Crystal; Case; Functional; Remark; Decimal log of the ratio of uptake rates on oxidized TiN and on SiO₂ at 150 °C; Decimal log of the ratio of uptake rates on oxidized TiN and on SiO₂ at 250 °C; Decimal log of the ratio of uptake rates on oxidized TiN and on SiO₂ at 350 °C
TiN(111), with a full layer of O in the places of the next N, and H on one O in three versus amorphous SiO2 with 4.1 OH per nm²; "initial uptake of HfCl4 after the inhibitor bis(dimethylamino)dimethylsilane (100 Pa; a full layer wherever it stays), precursor at 10 Pa"; transition-state theory on optB88-vdW//r²SCAN+rVV10 (no better than guessing on published processes); "r2SCAN+rVV10 missed its lab check on sticking probabilities; first steps on ideal surfaces, not a film's selectivity; one patch of a glass that a learned potential made; the slab has a lower form; this approach missed its lab check on selectivity; uptake on SiO2 is rough; uptake on oxidised TiN is rough"; 0.0; 0.4; 0.9